crystal  case  theory  remark  result
gas-phase reaction CH3NHCHCH2 → CH3NCHCH2 + H  -  RPBE//PBE0-D3(BJ)  not checked against measurements  ΔH_298K of reaction 324.7 kJ mol⁻¹
ligand-exchange pathway from SiCl(CH3)3 + AlCl3 to SiCl2(CH3)2 + Al(CH3)Cl2 in the gas phase  -  CCSD(T)//ωB97X-D3(BJ)  not checked against measurements  298 K reaction enthalpy 42.7 kJ mol⁻¹
gas-phase reaction Al(CH2CHCH2)(CH3)2 → Al(CH2CHCH)(CH3) + CH4  -  optB88-vdW//PBE0-D3(BJ)  not checked against measurements  ΔH_298K of reaction 89.5 kJ mol⁻¹
gas-phase reaction Al(CH3CH(CH3)O)(CH3)2 → Al(CH3CHO)(CH3)2 + CH3  -  RPBE//PBE0-D3(BJ)  not checked against measurements  ΔH_298K of reaction 304.0 kJ mol⁻¹
gas-phase reaction ZnCl(OEt) → ZnHCl + MeCHO  -  r²SCAN-D4//PBE0-D3(BJ)  not checked against measurements  ΔH_298K for the reaction 82.5 kJ mol⁻¹
HCl oxidative addition at Ir(Me-amd)(CO) forming IrH(Me-amd)Cl(CO) in the gas phase  Me-amd: N,N'-dimethylacetamidinate  r²SCAN-D4//ωB97X-D3(BJ)  the same calculation in ωB97M-V missed its lab check on transition metals' reaction enthalpies  298 K reaction enthalpy -222.4 kJ mol⁻¹
gas-phase reaction Zn(acac)2 + H2O → Zn(OH)(acac) + Hacac  acac: acetylacetonato  PBE0-D3(BJ)  not checked against measurements  ΔH_298K for the reaction 90.5 kJ mol⁻¹; reaction entropy change at 298 K, 1 bar 59 J/(mol K)
gas-phase reaction BiCl3 + NH3 → BiCl2(NH2) + HCl  -  ωB97M(2)//PBE0-D3(BJ)  not checked against measurements  ΔH_298K for the reaction 77.2 kJ mol⁻¹
ligand-exchange pathway from NbF5 + SiH2Cl2 to NbHF4 + SiHCl2F in the gas phase  -  PBE0-D3(BJ)//ωB97X-D3(BJ)  not checked against measurements  298 K reaction enthalpy 20.2 kJ mol⁻¹
gas-phase reaction Rh(CH2CHCH2)(CO)2 → Rh(CO)2 + CH2CHCH2  -  ωB97M-V//PBE0-D3(BJ)  not checked against measurements  ΔH_298K of reaction 320.7 kJ mol⁻¹
gas-phase reaction Mn(iPr-amd)2 + NH3 → Mn(NH2)(iPr-amd) + HiPr-amd  iPr-amd: N,N'-diisopropylacetamidinato  r²SCAN-D4//PBE0-D3(BJ)  not checked against measurements  ΔH_298K for the reaction 89.8 kJ mol⁻¹
gas-phase reaction RhF3 + SiH4 → RhHF2 + SiH3F  -  PBE0-D3(BJ)  not checked against measurements  ΔH_298K for the reaction -191.4 kJ mol⁻¹; reaction entropy change at 298 K, 1 bar 9 J/(mol K)